{"formula": "BaCu2GeS4", "sg": "P3_121, no. 152", "xc": "a calculation of effective masses (r²SCAN on HSE06's structure, without spin-orbit coupling)", "energy of the lowest opposite-spin conduction state above the conduction band minimum [eV]": 0.00, "energy separation to the next conduction band at the CBM [eV]": 0.64, "minimum splitting between the top two valence bands near the VBM [eV]": 0.00, "minimum eigenvalue of the hole effective-mass tensor [mₑ]": 0.93, "largest principal effective mass of holes [mₑ]": 6.84, "absolute VBM offset between spin channels [eV]": 0.00}
{"formula": "Mn2As", "sg": "P4/nmm", "xc": "r²SCAN", "remark": "the magnetic order is undecided", "largest local moment [Bohr magnetons]": 3.99, "volume magnetization μ0M [T]": 0.00, "absolute value of the spin polarization at EF [%]": 0.00, "energy advantage of parallel spin alignment over the best alternative arrangement [meV per magnetic atom]": -121, "experiment": "ordered moment = 3.7 μB (Cu2Sb (C38) type, for Mn, 298 K, A site, neutron diffraction)"}
{"formula": "Ni20Zn3B6(111) surface", "sg": "Fm-3m, no. 225", "xc": "r²SCAN", "non-dissociative H2S adsorption energy with the r2SCAN functional [eV]": -1.21}
{"formula": "CaCN2", "sg": "R-3m", "xc": "the study of doping limits (r²SCAN, against HSE06's band edges)", "p-type pinning level E_pin − E_VBM [eV]": 0.97, "depth of the n-type pinning level below the bottom of the conduction band [eV]": -0.01}
{"formula": "V8NH2", "sg": "C2/m, no. 12", "xc": "r²SCAN", "bulk modulus B [GPa]": 211}
{"formula": "Lu17MnAl6O36", "sg": "P1, no. 1", "xc": "r²SCAN", "bulk modulus B [GPa]": 173}
{"formula": "AgIn2AsTe2", "sg": "I-4m2, no. 119", "xc": "r²SCAN+rVV10", "mass per unit volume [g/cm3]": 5.85, "formation energy with respect to competing phases [meV/atom]": 12, "cohesive energy Ec [eV per atom]": 3.08}
{"formula": "orthorhombic MnNiGe", "sg": "Pnma", "case": "(112) surface", "xc": "r²SCAN", "WF [eV]": 4.61}
{"formula": "In11Sb3O24", "sg": "P1, no. 1", "xc": "r²SCAN", "shear modulus μ [GPa]": 68, "Young's modulus E [GPa]": 181}
{"formula": "CaNiAl2", "sg": "Cmcm, no. 63", "xc": "r²SCAN", "shear modulus μ [GPa]": 47, "Young's modulus E [GPa]": 113}
{"formula": "LiRu3Al4(011) surface", "sg": "Pmmm, no. 47", "xc": "LDA", "WF [eV]": 3.20}
{"formula": "Ti5Si4", "sg": "P4_12_12, no. 92", "xc": "GGA-PBEsol", "volume per atom [Å³/atom]": 14.8}
{"formula": "Ca2Cu2HfS5", "sg": "C2/m", "case": "(10-1) surface", "xc": "r²SCAN", "non-dissociative H2 adsorption energy with the r2SCAN functional [eV]": -0.16}
{"formula": "Pd5Sn2", "sg": "P4/mmm, no. 123", "xc": "r²SCAN", "mass per unit volume [g/cm3]": 10.55, "formation energy with respect to competing phases [meV/atom]": 26, "cohesive energy Ec [eV per atom]": 4.35, "density of states at the Fermi energy [per eV per atom]": 0.20}
{"formula": "MgTi4N5", "sg": "Immm, no. 71", "case": "element: N", "xc": "r²SCAN, harmonic", "r2SCAN wavenumber of the lowest Γ-point optical phonon (negative when imaginary) [cm^-1]": 157, "r2SCAN frequency of the highest-lying Γ phonon before the LO-TO correction [cm^-1]": 619, "lowest phonon frequency at cell-doubling wave vectors from r2SCAN (negative values denote imaginary modes) [cm^-1]": 63, "phonon ω_min (r2SCAN, negative if imaginary, else 0) [cm^-1]": 0, "maximum phonon frequency (r2SCAN) [cm^-1]": 668, "average phonon frequency ⟨ω⟩ calculated with r2SCAN [cm^-1]": 404}
{"formula": "LiAg3Au3", "sg": "Cmmm", "case": "(001) surface", "xc": "r²SCAN", "surface energy γ [J/m^2]": 1.02}
{"formula": "NiIr4(231) surface", "sg": "I4/m, no. 87", "xc": "r²SCAN", "surface energy γ [J/m^2]": 2.71}
{"formula": "SrO3", "sg": "Aea2, no. 41", "xc": "HSE", "computed minimum vertical gap between the valence and conduction bands [eV]": 4.46}
{"formula": "LiCu2Zn2", "sg": "Cmcm, no. 63", "xc": "r²SCAN", "surface energy for the energetically favored orientation and termination [J/m^2]": 0.96}
{"formula": "MgSn2Sb2", "sg": "Cmc2_1, no. 36", "xc": "r²SCAN+rVV10", "elongation of the Wulff shape": 1.09, "degree of flatness of the equilibrium particle shape": 1.227, "percentage of total facet area from the dominant form in the equilibrium morphology [%]": 18, "weighted surface energy of the Wulff shape [J/m^2]": 0.43, "E_f of a 5 nm nanoparticle [eV per atom]": 0.066, "equilibrium morphology sphericity": 0.95}
{"formula": "Cs2LiAsO4", "sg": "Cmc2_1, no. 36", "xc": "r²SCAN", "shear modulus μ [GPa]": 13, "Young's modulus E [GPa]": 35}
{"formula": "TiTa3C4", "sg": "Pm-3m", "xc": "GGA-PBEsol", "volume per atom [Å³/atom]": 10.7}
{"formula": "BaAl2Si2O8", "sg": "P-3", "xc": "r²SCAN+rVV10", "bulk modulus B [GPa]": 93}
{"formula": "Nd4InSe3", "sg": "I4/mmm", "xc": "r²SCAN", "bulk modulus B [GPa]": 67}
{"formula": "stannite Cu2ZnSiTe4(102) surface", "sg": "I-42m, no. 121", "case": "slab: large", "xc": "the study of adsorption in HSE06 (starting from r²SCAN's structures)", "remark": "at this coverage", "hybrid-DFT (HSE06) adsorption energy for *H [eV]": -0.59}
{"formula": "NdMg5Ni(001) surface", "sg": "Cmcm, no. 63", "xc": "the study of adsorption in HSE06+D4 (starting from r²SCAN's structures)", "Cl* adsorption energy ΔE_ads (hybrid DFT, HSE06+D4) [eV]": -2.46, "adsorption energy E_ads of OH calculated using HSE06 with the D4 dispersion correction [eV]": -1.90, "HSE06-D4 adsorption energy of Cl relative to that of OH [eV]": -0.566}
{"formula": "paraelectric BaAl2O4", "xc": "HSE", "computed minimum vertical gap between the valence and conduction bands [eV]": 5.77, "experiment": "BaAl2O4 (P63): band gap = 5.8 eV (approximate)"}
{"formula": "OsAl2", "sg": "P6_422, no. 181", "case": "nonmagnetic calculation", "xc": "r²SCAN", "mass per unit volume [g/cm3]": 9.76, "cohesive energy Ec [eV per atom]": 5.71}
{"formula": "Y3Ni19B10", "sg": "C2/m", "case": "(310) surface, no spin", "xc": "r²SCAN", "surface energy γ [J/m^2]": 2.26}
{"formula": "Zr2Ir3Si5", "sg": "Ibam, no. 72", "xc": "r²SCAN", "volume per atom [Å³/atom]": 15.7}
{"formula": "LaNbGe3(0001) surface", "sg": "P6_3/mmc, no. 194", "xc": "r²SCAN+rVV10", "surface energy γ [J/m^2]": 1.54}
{"formula": "Ca8La8Mn7Fe8TiO48", "sg": "P1, no. 1", "xc": "r²SCAN+U", "magnetic moment [μB per atom]": 0.76}